At the r2SCAN+rVV10 with HSE06 band edges level, an O substitutional on As in CuGa3As2Te2 [No. 115] shows a (−/+) thermodynamic transition level above the valence band edge of 0.26 eV and a (−/+) thermodynamic transition level below the conduction band edge of 0.67 eV.
At the r2SCAN+rVV10 level, the C12H8Cl2N4Ni(001) surface [No. 14] (N termination above C) shows a surface energy per unit area of 0.17 J m-2.